DFT results

[RPBE] tantalum monoarsenide (TaAs) (space group I4_1md), (103) facet (remark: on the As side of (103), C next to As and Ta, O to Ta): dissociative adsorption barrier of gas-phase CO2 (RPBE) = 0.68 eV